First-principles data

* tetragonal Li2GaVO4 (I-4): r2SCAN+SOC largest single-site spin moment (m_max) 1.817 Bohr magnetons, magnitude of the largest atomic orbital magnetic moment 0.031 Bohr magnetons
* monoclinic ZrMoSe4 (C2/m): HISS largest single-site spin moment (m_max) 2.008 Bohr magnetons
* tetragonal Sc3Co2Zn (P4/mmm): DFT-PBEsol (remark: doubtful) largest single-site spin moment (m_max) 0.295 Bohr magnetons
* tetragonal Hf2ZrVN4 (P4mm): HISS (remark: not the ground state; doubtful) largest single-site spin moment (m_max) 2.215 Bohr magnetons